Computed values

A Sb atom occupying an Ir lattice site in B2 AlIr (1/16 substitution) was studied in DFT-PBEsol, where its density of states within about 0.4 eV of the Fermi level equals 0.355 states/eV per atom.

Within PET-OMat-S (machine-learned potential), a Bi atom occupying a Sb lattice site (next to 4 In) in AlIn5P3Sb3 (Cm) (1/9 substitution) is found to have a substitution energy of 0.44 eV.

SnGaMg4 (P4/mmm) was studied in PET-OMat-S (machine-learned potential), where its volume equals 24.7 Å³/atom.

the YLaSbO2(100) surface (I4mm) (3.9-Å-thick slab) was studied in DFT (r2SCAN), where its density of states within about 0.2 eV of the Fermi level equals 0.395 states/eV per atom.

Rh substituting for Co (next to 4 Co and 8 Fe) in Fe4Co3Pd (I4/mmm) (1 in 12) was studied in DFT-PBEsol, where its lattice constant a equals 3.891 Å, its lattice constant c equals 12.39 Å, its mean distance from the doped site to its 12 nearest neighbours equals 2.592 Å and its change in volume per atom equals 1.238 %.

Al substituting for Mo in Mo2Ga2C (P63/mmc) (1 in 16) was studied in hybrid DFT (HSE06), where its density of states within about 0.4 eV of the Fermi level equals 0.295 states/eV per atom.

A Mn atom occupying a Ti lattice site in GaTi2N MAX phase (1/16 substitution) was studied in hybrid DFT (HSE06), where its substitution energy equals 2.08 eV.

Within DFT (LDA), the (110) surface of Ca3Mg2Ag (P4/mmm) (7.9 Å film) is found to have a work function of 2.26 eV.

Within DFT-PBEsol, InMnCsCl6 (P312) is found to have a mean electron effective mass of 1.05 m_e.

the copper cadmium germanium selenide(110) surface (Pmn21) (10.4-Å-thick slab) was studied in hybrid DFT (HSE06), where its electron affinity equals 3.74 eV.

The (010) surface of Ag2HgSiS3Se (Cm) (3.9 Å film) was studied in hybrid DFT (HSE06), where its calculated smallest direct gap equals 1.788 eV.

Within optPBE-vdW, a neutral vacancy on the Pd sublattice in PdCoZr4 (P4/mcc) (24-atom cell, μ_i = μ_i(pure element)) (remark: doubtful: it includes the strain energy of another functional's geometry) is found to have a formation energy of 2.35 eV.

Within PET-OMAD-S (machine-learned potential), the Bi2Sn2Ca(0001) surface (R-3m) (8.9-Å-thick slab) is found to have a surface energy of 0.32 J/m2.

Within PBEsol+SOC, cobalt metaborate (C2/c) (remark: not the ground state) is found to have a largest spin moment on one atom of 2.600 μB and a largest orbital moment on one atom, in size of 0.141 μB.

Within PET-OMat-S (machine-learned potential), In3MgCa3Sr (R3m) is found to have a shear modulus (Hill average) of 15.67 GPa, a Young's modulus (Hill average) of 40.16 GPa, a highest zone-centre vibration of the computed cell of 184.4 cm⁻¹, an energy of mixing from Sr4MgIn3 and Ca4MgIn3 in the R-3m structure of 6.277 meV/atom, a Poisson's ratio (Hill average) of 0.281 and a longitudinal speed of sound in a polycrystal of 3.618 km/s.

As substituting for C in B6C (R-3m) (1 in 8) was studied in hybrid DFT (HSE06) (remark: doubtful: it includes the strain energy of another functional's geometry), where its substitution energy equals 0.20 eV.

Within DFT (r2SCAN), the (11-20) surface of Sr2Ca4La (P3m1) (9.7 Å film) is found to have a density of states within about 0.2 eV of the Fermi level of 1.415 states/eV per atom.

the FeCuSb(11-20) surface (R3m) (6.1-Å-thick slab) was studied in SOGGA (remark: doubtful: the cells may differ in a second way, such as a distortion that only some of them made, so their differences needn't come from the stated change), where its net magnetic moment equals 0.85 μB/atom.

the ordered K0.5Li0.5CuCl2(001) surface (I222) (12.0-Å-thick slab) was studied in SevenNet-l3i5+D3(BJ) (machine-learned potential), where its surface energy equals 0.24 J/m2.

Within PET-MAD-S 1.6 (machine-learned potential), a neutral vacancy on the Nb sublattice in Z phase (CrNbN) (24-atom cell, μ_i = μ_i(pure element)) is found to have a formation energy of 3.43 eV.

MgSc2SnO6 (P-3m1) was studied in r2SCAN+D3(BJ)-ATM, where its calculated smallest direct gap equals 1.262 eV.

The (11-20) surface of MoNi2Si3 (R3m) (7.5 Å film) was studied in DFT (r2SCAN), where its work function equals 4.70 eV.

ordered CoPTe0.25Se0.75 (Pc) was studied in HSEsol, where its hole mass (harmonic mean over directions) equals 0.389 m_e and its energy of mixing from CoPSe and CoPTe in the Pbca structure equals 22.25 meV/atom.

Within PET-OMat-S+D3(BJ) (machine-learned potential), SnVHfS6 (Cm) is found to have a bulk modulus of 41 GPa.

PbMn2Sc2Si (Imma) was studied in DFT (r2SCAN), where its density equals 6.145 g/cm³, its mean distance to the nearest neighbour equals 2.768 Å, its lattice constant a equals 5.710 Å, its lattice constant b equals 5.749 Å, its lattice constant c equals 14.33 Å and its mean distance from Pb to its 9 nearest neighbours equals 2.874 Å.

Within DFT (r2SCAN), Ni8Ir2Fe (C2/m) (remark: doubtful) is found to have a volume of 11.5 Å³/atom.

the Fe3Ta2La(110) surface (P4/mmm) (4.3-Å-thick slab) was studied in r2SCAN+rVV10, where its calculated band gap equals 0.00 eV.

Within hybrid DFT (HSE06), KVHFCl2 (Pmmm) is found to have a net magnetic moment of 0.33 μB/atom.

A Na atom occupying a Ta lattice site in cubic double perovskite strontium aluminum tantalate (1/4 substitution) was studied in DFT-PBEsol, where its substitution energy equals 13.64 eV.

Within r2SCAN+SOC, the (100) surface of YPt2Cu (I4/mmm) (6.1 Å film) is found to have a surface energy of 1.62 J/m2.

GaCoFe4 (P4/mmm) was studied in DFT-PBEsol, where its elastic constant C13 equals 175.0 GPa, its elastic constant C33 equals 266.4 GPa, its elastic constant C44 equals 125.2 GPa, its largest spin moment on one atom equals 2.590 μB, its Poisson's ratio (Hill average) equals 0.317 and its longitudinal speed of sound in a polycrystal equals 5.799 km/s.

The (101) surface of PtIn2 (I4/mcm) (8.5 Å film) was studied in hybrid DFT (HSE06), where its calculated band gap equals 0.00 eV.